Simulation summary

Q: What does r2SCAN+rVV10 give for the etch step *GeF + *O + HF(g) + HF(g) → *GeF-F + *O-H + HF(g) (HF splitting its H-F bond over GeF and O, with a second HF as the proton's relay) on fluorinated rutile GeO2(110) (5.6 nm⁻² terminal F, 5.6 nm⁻² bridging F) (computational cell spanning 1.07 nm² in the surface plane) (remark: other bonds change too; sensitive to the slab's thickness)?
A: The calculated transition-state bandgap of the thin slab with surface states is 2.63 eV.

Q: What does harmonic transition-state theory on rev-vdW-DF2 give for bond scission HCOOH* → COOH* + H* on Mo(110) bearing 1.1 coadsorbed toluene per nm² (1.75 nm² of surface per periodic cell) (remark: this method missed its lab check on clean surfaces' barriers; the barrier may be too high, as the path starts above the reactants' lowest state; any barrier to entering the layer is left out)?
A: The log10 of the reactive uptake coefficient at 300 °C, excluding site blocking by the layer is 0.0.

Task: estimate the PBE0-D3(BJ) on r2SCAN+rVV10 geometries result for the reaction Y-O + NH3 → Y-NH2 + H-O of one molecule with one Y-O bond in amorphous Y2O3 (at one 2.16 Å bond picked as typical, with the attacked Y bonded to 6 O, and the leaving O to 4 Y at angles of 87°, 100° and 105° to the bond) (remark: a learned potential made the glass; the attacked bond doesn't fully break).
Answer: calculated Γ-point band gap of the cell at the transition state 5.91 eV and calculated cell bandgap at the Γ point after the reaction 5.89 eV

Q: What does ωB97X-D3(BJ) give for the gas-phase protolysis VCl4 + HI → VCl3I + HCl?
A: The doublet TS entropy relative to isolated reactants (T = 298 K, p = 1 bar) is -135.0 J/(mol K) and the zero-point energy correction to the activation enthalpy from separated reactants (doublet pathway) is -1.9 kJ/mol.